{"formula": "amorphous form of InGaZnO4", "case": "O atom (bonded to 1 In and 2 Ga; 3.14 Å from the defect) at an O vacancy (charge 0; the missing O was bonded to 2 In and 1 Ga; nearest metals In at 1.4 Å, Ga at 1.7 Å, In at 2.2 Å, Ga at 3.7 Å and Ga at 3.7 Å)", "xc": "HSE06 on r²SCAN geometries", "remark": "such values missed their lab check; a learned potential made the glass", "quadrupole coupling C_Q of ¹⁷O [MHz]": 5.30}